DFT results

formula; symmetry; case; lab value; method; remark; formation energy from the elements [eV per atom]
monoclinic CaCdBr4; P2/m, #10; -; -; PET-OMat-S+D3(BJ) (machine-learned potential); -; -1.72
WMoO5; I4mm; -; -; GGA-PBE; -; -1.90
PtSnSe; P213; -; -; MACE-MPA-0 (machine-learned potential); -; -0.54
rhombohedral SrMgSe2; R-3m, #166; -; -; LDA; doubtful: it includes the strain energy of another functional's geometry; -1.66
orthorhombic Cs2CoSe2; Ibam, #72; -; -; MACE-MPA-0 (machine-learned potential); not the ground state; -0.74
trigonal MoSi2C3; P3m1, #156; -; -; SevenNet-0 (machine-learned potential); -; -0.01
tetragonal TaVO5; I4mm, #107; -; -; GGA-PBE; doubtful; -2.40
cubic Li2CuAs; Fm-3m, #225; -; -; r2SCAN+D3(BJ); -; -0.38
rhombohedral AlVGe2; R3m, #160; -; -; GGA-PBEsol; -; 0.35
Ti3WSi8; Amm2; -; -; r²SCAN; -; -0.24
rhombohedral HgSbO2; R-3m, #166; -; -; r²SCAN; doubtful: it includes the strain energy of another functional's geometry; -0.73
IrO2; Pa-3; -; IrO2 (P42/mnm): formation enthalpy -250 kJ/mol; r²SCAN; -; -0.86
orthorhombic LaCr4Cu3O12; Immm, #71; -; -; PBE+U; -; -2.04
tetragonal HfZrGe2O8; I-4, #82; -; -; GGA-PBE; doubtful: it includes the strain energy of another functional's geometry; -2.52
MoRe3; P63/mmc; -; -; GGA-PBEsol; -; 0.13
SnPt2Sb2Te6; R3m; -; -; rev-vdW-DF2; -; -0.14
GaAlO3; Pm-3m; -; -; GGA-PBEsol; -; -1.62
orthorhombic MnFe3; Cmmm, #65; -; -; LDA; -; -0.07
tetragonal TiIn; P4/mmm, #123; -; -; MS2; -; -0.26
orthorhombic V2SnGeH2; Pmm2, #25; -; -; GGA-PBEsol; -; -0.14
trigonal Al3PAs2; P3m1, #156; -; -; LDA; doubtful: it includes the strain energy of another functional's geometry; -0.50
monoclinic HfTi3O8; P2/c, #13; P2/c ordering, 50% unlike pairs; -; SevenNet-0+D3(BJ) (machine-learned potential); -; -3.21
hexagonal HoNiAl9; P63/mmc, #194; -; -; GGA-PBE; -; -0.23
tetragonal GeSnO2; P4mm, #99; -; -; rev-vdW-DF2; -; -1.33